DFT results

| Formula | Symmetry | Case | Functional | Remark | Change in the ideal shear strength from the pure host's [%] |
|---|---|---|---|---|---|
| InP | F-43m | ordered substitutional alloy with Be occupying 1/8 of the In sites, charge-neutral In₇BeP₈ cell with F-43m symmetry, sheared on the (111) plane in the [11-2] direction, remaining stresses relaxed to zero | DFT-r2SCAN | not checked against measurements; earlier instabilities weren't tested | 3.9 |